Calculated properties

crystal, space group, case, method, result
Zn2Sn2Sb3As, C2, at 300 K, r2SCAN+rVV10, lattice thermal conductivity 11 W/m·K; isotopically pure lattice thermal conductivity 11 W/m·K; κ_lat (grain size 100 nm) 4.5 W/m·K; lattice thermal diffusivity 8.1 mm²/s; isochoric heat capacity Cv 1.35 MJ/(m³ K); specific-heat-weighted anharmonic phonon linewidth in percent of frequency 1.1
VAl2Cl8, C2/c, -, r2SCAN+U+rVV10, hull distance 24 meV per atom; density ρ 2.34 g/cm^3
Sr2NiB2O6, C2/m, at 600 K, r2SCAN+U, median MFP of heat-carrying phonons 6.7 nm; median speed of heat-carrying phonons 3.0 km/s; κ-weighted median phonon relaxation time 2.1 ps
brownmillerite AlFeCa2O5, -, at 300 K, r2SCAN+U, median MFP of heat-carrying phonons 8.8 nm; median speed of heat-carrying phonons 3.7 km/s; κ-weighted median phonon relaxation time 2.3 ps